amorphous SiO$_{2}$ surface bearing 1.4 free OH groups per square nanometer, etch step (*O)2SiF2 + HF(g) → (*O)SiF3 + *OH (HF breaking the Si-O back bond, with a neighbouring group of the surface as the proton's relay; once the site has reacted with 1 HF), at the Si that starts bonded to F at 1.58, F at 1.58, O at 1.59 and O at 1.60 Å, whose 1.60 Å bond breaks, 1.45 nm² cell by r2SCAN+rVV10 (remark: not checked against measurements; one patch of a glass that a learned potential made; one site of one small amorphous model; the surface is metastable, as it has a lower form) => ΔE$_{ads}$ prior to reaction (< 0 when bound) -0.53 eV, product energy relative to the separated reactants at the best site found -0.57 eV
Ge(111), with one H on each top Ge atom, etch step (*Ge)GeH(OH)2 + H2O(g) → *GeH + GeH(OH)3(g) (H2O breaking the last Ge-Ge back bond), 1.25 nm² cell by rev-vdW-DF2//r2SCAN+rVV10 (remark: not checked against measurements) => ΔE$_{ads}$ prior to reaction (< 0 when bound) -0.42 eV, E$_{rxn}$ (non-interacting products minus non-interacting reactants) 0.34 eV, adsorbed product complex energy with respect to the isolated reactants 0.14 eV, desorption energy of the gas-phase product 0.20 eV
F-Si(100) surface (2×1, 1 F on each dimer atom), etch step F2(g) → F (on a further Si) + F (on the site's own Si), with the surface's Si-Si (the named bond) parted (the first reaction of F2 near the Si-Si back bond of (*O)(*Si)(*SiF)SiF; O inserted in one of its back bonds), 1.18 nm² cell by r2SCAN+rVV10 (remark: not checked against measurements) => ΔE$_{ads}$ prior to reaction (< 0 when bound) -0.24 eV, product energy relative to the separated reactants -6.36 eV
H-terminated InN(0001), reaction InCH3(g) + H* → InH(CH3)* (insertion in a surface bond) at a surface In atom, H on three top atoms in four, 1.30 nm² cell by HSE06-D3(BJ)//r2SCAN+rVV10 (remark: not checked against measurements) => adsorption energy of the reactant before it reacts (negative values mean binding) -2.42 eV
α-Al$_{2}$O$_{3}$(0001) bearing 15.3 bridging OH per nm² (hydroxylated), reaction O-H* + Al2Cl6 → O-Al2Cl5* + HCl (first ligand exchange), 1.37 nm² cell by RPBE//r2SCAN+rVV10 (remark: not checked against measurements; a bond of the adsorbed molecule has already changed) => ΔE$_{ads}$ of the pre-reaction complex (negative when bound) -1.31 eV
(0001)-oriented beta-Si$_{3}$N$_{4}$ with surface concentrations of 6.0 NH$_{2}$/nm2 and 6.0 NH/nm2, reaction N-SiH(NH2)2* + NH3 → N-Si(NH2)3* + H2 (co-reactant's ligand exchange; following N-H* + SiH2Cl2 → N-SiH2Cl* + HCl and then N-SiH2Cl* + NH3 → N-SiH2(NH2)* + HCl and then N-SiH2(NH2)* + NH3 → N-SiH(NH2)2* + H2; the grafted Si is bonded to one NH of the surface), 1.50 nm² cell by r2SCAN+rVV10 (remark: not checked against measurements) => ΔE$_{ads}$ of the pre-reaction complex (negative when bound) -0.39 eV, E$_{rxn}$ (non-interacting reactants to non-interacting products) -0.50 eV, E$_{rxn}$ at the preferred site among those considered (non-interacting reactants to non-interacting products) -0.56 eV, reaction energy ΔE from non-interacting reactants to adsorbed products, desorption not included -0.57 eV, desorption energy of the gas-phase product 0.08 eV
hydroxylated monoclinic HfO2(-111), with 2.3 terminal OH and 2.3 bridging OH per nm², reaction O-Hf(OtBu)3* + H2O → O-Hf(OH)(OtBu)2* + tBuOH (co-reactant's ligand exchange; following O-H* + Hf(OtBu)4 → O-Hf(OtBu)3* + tBuOH; the grafted Hf is bonded to two O of the surface), 1.31 nm² cell by RPBE//r2SCAN+rVV10 (remark: not checked against measurements) => adsorption energy of the reactant before it reacts (negative values mean binding) -0.56 eV, reaction energy with both reactants and products at infinite separation -1.21 eV, product-complex energy relative to the separated reactants (products adsorbed, not yet desorbed) -1.08 eV, desorption energy of the gaseous product -0.13 eV